Calculated properties

Within PET-MAD-S 1.6 (machine-learned potential), BaPt5 (#191) (+0.5% isotropic strain within the (11-20) plane) is found to have an E(ε) − E(0) of 0.788 meV atom⁻¹ and a ⟨σ_∥⟩ (tension positive) of 1.323 GPa.

ordered Sn0.25Ge0.375Si0.375 (#8) (+2.4% [100] uniaxial strain, lateral dimensions fixed) was studied in GFN1-xTB (tight binding), where its E(ε) − E(0) equals 5.218 meV atom⁻¹ and its uniaxial tensile stress (negative in compression) equals 2.731 GPa.

Within PET-OMAD-S (machine-learned potential), a 2D form of ZrPtSe2Te2 (strained +3% along both in-plane axes) is found to have an E(ε) − E(0) of 13.48 meV atom⁻¹ and an average in-plane stress σ_2D (+ tensile, − compressive) of 1.714 N/m.

c-BN (-3% [111] uniaxial strain) was studied in PBE+D4, where its E(ε) − E(0) equals 17.51 meV atom⁻¹ and its uniaxial tensile stress (negative in compression) equals -32.17 GPa.